Crystal	System	Theory	Remark	Formation energy of the added H, relative to H2 at 0 K, uncorrected [eV]
a shorted capacitor of polar (Pca21) Hf0.5Zr0.5O2 (001) between W(110) electrodes	8 cation planes thick, ordered alloy, bcc W strained to fit the film, abrupt single-domain model, polarization counted from cubic fluorite, polarized from bottom to top, with one added H atom between cation planes 4 and 5 from the bottom, one per 79 Å², neutral cell	RPBE on r²SCAN+rVV10 geometries	not checked against measurements	1.31
a shorted capacitor of polar (Pca21) Hf0.5Zr0.5O2 (001) between Mo(110) electrodes	8 cation planes thick, ordered alloy, bcc Mo strained to fit the film, abrupt single-domain model, polarization counted from cubic fluorite, polarized from bottom to top, with one added H atom between cation planes 5 and 6 from the bottom, one per 79 Å², neutral cell	r²SCAN+rVV10	not checked against measurements; includes a change in the film far from the defect	1.22